Computed values

| Compound | Symmetry | Functional | Lowest zone-center optical phonon frequency (negative if imaginary) [cm⁻¹] |
|---|---|---|---|
| FeNi2Pt2 | R3m, No. 160 | PET-OMat-S (machine-learned potential) | 48.78 |
| Sc2Te | C2/m, No. 12 | PET-MAD-S 1.6 (machine-learned potential) | 49.41 |
| RhCu | I41/amd | SevenNet-l3i5 (machine-learned potential) | 98.04 |
| Ag2LaY | Fm-3m, No. 225 | DFT-PBEsol | 60.42 |
| GeIr6Zn5 | Cmmm, No. 65 | DFT-PBEsol | 57.78 |
| CrFeSiV | F-43m, No. 216 | SevenNet-0 (machine-learned potential) | -59.26 |
| Hf3S5Te | P31m | rVV10 | 52.59 |
| MgSeTe3Zn3 | Cm, No. 8 | PET-OMAD-S (machine-learned potential) | 37.48 |